Calculated properties

With r²SCAN, we obtain for a neutral Rb vacancy (site 1 of 2) in hexagonal RbTe (P6̄2m, No. 189) (calculated in a cell of 36 atoms) (remark: doubtful: the moment doesn't fit the electron count, so bands are partly filled on this k-mesh) a total magnetic moment per cell of 0.541 μ_B and a largest atomic spin magnetic moment of 0.060 μ_B. Calculations on a N substitutional on O (5-fold site) in cubic Ca₆TiO₈ (Fm3̄m, No. 225) (12.5% N substitution) with HSE yield a total magnetic moment per cell of 1 μ_B. Calculations on a Co substitutional on Ga in tetragonal Ga₂S₂Te (I4₁md, No. 109) (site fraction 1/16) with GGA-PBEsol yield a total magnetic moment per cell of 2 μ_B and a largest atomic spin magnetic moment of 1.403 μ_B. With r²SCAN, we obtain for a S substitutional on Si (site 2 of 2) in orthorhombic FeSi₂ (Cmce, No. 64) (site fraction 1/16) (remark: doubtful) a total magnetic moment per cell of 2 μ_B.